Computed values

[DFT (PBEsol)] Pb2Sn2Se3Te in Pmmm, neutral Te vacancy, 32-atom cell, from the pure elements: formation energy = 1.79 eV
[DFT-LDA] RuHf2Si2 in C2/m, neutral Ru vacancy, pure-element reservoirs, 30-atom supercell (remark: doubtful: it includes the strain energy of another functional's geometry): formation energy = 2.36 eV
[r2SCAN meta-GGA] Yb4As3 in I-43d, neutral H interstitial, 28-atom cell, Yb-rich: formation energy = 0.80 eV
[PET-OMat-S (machine-learned potential)] CoFe3Mn in I4mm, neutral Fe vacancy (next to 4 Fe and 4 Mn), pure-element reservoirs, 25-atom supercell: formation energy = 1.78 eV